formula  space group  functional  remark  result
Lu2Sn4O7  P21  hybrid DFT (HSE06)  -  calculated least direct gap 2.62 eV; calculated band gap with spin-orbit coupling 2.58 eV
HfInS<sub>2</sub>  P6<sub>3</sub>/mmc, hexagonal  rev-vdW-DF2  the magnetic order is undecided  largest atomic moment 0.06 μB; magnetisation 0.02 T; size of the spin polarisation at Fermi level 5 %
MoCrAl<sub>2</sub>O<sub>6</sub>  P-3m1, trigonal  r2SCAN+U  -  calculated band gap 2.8 eV
Al<sub>8</sub>ZnNi<sub>6</sub>Tb<sub>2</sub>Si  Cmmm, orthorhombic  DFT (r2SCAN)  -  bulk modulus 130 GPa